Computed values

Compound; Space group; Theory; Shear modulus [GPa]; Young's modulus [GPa]
ScIn3S6; R3; r2SCAN+rVV10; 30; 81
Sc-Mg compound Sc₃Mg₈; R-3m, #166; r2SCAN+rVV10; 31; 77
filled skutterudite LaFe₄As₁₂; Im-3, #204; r²SCAN; 97; 229
Ge1 Li2 Se3; Cmc2₁, #36; r²SCAN; 14; 36
Sr₃Ni₂O₅ (strontium nickel oxide); Immm, #71; r2SCAN+U; 76; 189
corundum-type Mg₄Nb₂O₉; -; r²SCAN; 80; 206
TlV₃O₉ (thallium vanadium oxide); C2/c, #15; r²SCAN; 15; 37
Y₉In₃O₂ (yttrium indium oxide); P-3m1, #164; r²SCAN; 42; 105
YScB₄ (yttrium scandium boride); P6/mmm, #191; r²SCAN; 179; 404
Ca-Pd-Au compound CaPd₂Au₄; I4/mmm, #139; r²SCAN; 35; 95
Ca₂ZnO₃ (calcium zinc oxide); Cmc2₁, #36; r²SCAN; 32; 88
InSnBi; I41md; r2SCAN+rVV10; 16; 42
Mg₂HgS₃ (magnesium mercury sulfide); Cmc2₁, #36; r2SCAN+rVV10; 18; 49
Mn-Fe-Co compound Mn₅FeCo₄; P4/mmm, #123; r²SCAN; 97; 245
alpha-strontium carbodiimide; -; r²SCAN; 17; 47
Mn-Fe-Co compound MnFe₅Co₆; Immm, #71; r²SCAN; 124; 308
BaTaSe3; P63/mmc; r2SCAN+rVV10; 13; 37
monoclinic cobalt diarsenide; -; r²SCAN; 105; 252
NbAl2; Pnma; r²SCAN; 96; 233
La-Mg-Al compound La₄Mg₃Al; R-3m, #166; r²SCAN; 23; 57
La2 Mn2 N1 Si2; C2/m, #12; r²SCAN; 61; 147
Mg2VO3; C2/m; r2SCAN+U; 124; 300
MgZn4S5; I-4; r²SCAN; 32; 83
Hf-Ta-Ga compound HfTa₃Ga₂; Fmm2, #42; r²SCAN; 121; 297
BiCu₃Se₄ (bismuth copper selenide); I-42m, #121; r2SCAN+rVV10; 17; 46
MgHg₃Se₄ (magnesium mercury selenide); P-43m, #215; r2SCAN+rVV10; 13; 37
Pr₃GaTe₂ (praseodymium gallium telluride); Fddd, #70; r2SCAN+rVV10; 31; 80
Bi₂₄Nb₂O₄₁ (bismuth niobium oxide); P222, #16; GGA-PBEsol; 29; 73
Ti₃Nb₂B₆ (titanium niobium boride); Cmmm, #65; r²SCAN; 213; 497
hydrogen azide; Cc, #9; r2SCAN+rVV10; 7; 17
Co-Rh compound Co₅Rh; Cm, #8; GGA-PBEsol; 117; 302
As4 Ba3 O12; Im-3m, #229; r²SCAN; 102; 250